DFT results

Within DFT (r2SCAN), the (001) surface of Ba5Nb2O9(O2) in C2/c, monoclinic is found to have an ionization potential of 2.84 eV.